Computed values

formula & symmetry & system & theory & result & lab value \\
\hline
PtRuHfSi$_2$ & No. 119 & - & PBEsol & elastic stiffness constant C$_{33}$ 377.4 GPa; elastic stiffness constant C$_{44}$ 71.85 GPa; polycrystalline Poisson's ratio ν (Hill average) 0.311; longitudinal acoustic velocity (polycrystalline average) 5.410 km/s; transverse elastic wave velocity in the polycrystal 2.833 km/s; elastic Debye temperature θ$_D$ 380.8 K & - \\
hexagonal La2O3 & P-3m1 & - & PBEsol & elastic stiffness constant C$_{33}$ 134.0 GPa; elastic stiffness constant C$_{44}$ 64.80 GPa; polycrystalline Poisson's ratio ν (Hill average) 0.341; longitudinal acoustic velocity (polycrystalline average) 5.191 km/s; transverse elastic wave velocity in the polycrystal 2.549 km/s; elastic Debye temperature θ$_D$ 338.6 K & Debye temperature = 433 K \\
WGeSi & No. 107 & - & r2SCAN & elastic stiffness constant C$_{33}$ 468.7 GPa; elastic stiffness constant C$_{44}$ 186.0 GPa; polycrystalline Poisson's ratio ν (Hill average) 0.174; longitudinal acoustic velocity (polycrystalline average) 6.327 km/s; transverse elastic wave velocity in the polycrystal 3.976 km/s; elastic Debye temperature θ$_D$ 537.9 K & - \\
w-aluminum nitride & - & +1% (0001) biaxial strain & PBEsol & elastic stiffness constant C$_{33}$ 328.1 GPa; elastic stiffness constant C$_{44}$ 114.4 GPa; energy relative to the unstrained structure 2.836 meV per atom; ⟨σ$_∥$⟩ (tension positive) 4.344 GPa; polycrystalline Poisson's ratio ν (Hill average) 0.243; longitudinal acoustic velocity (polycrystalline average) 10.41 km/s & unstrained AlN (P63mc): Poisson's ratio = 0.24 (ceramic, substrate material), longitudinal speed of sound = 10400 m/s (single crystal, thickness extensional mode); unstrained AlN (wurtzite, P63mc): C33 = 395 GPa, C44 = 120 GPa (300 K) \\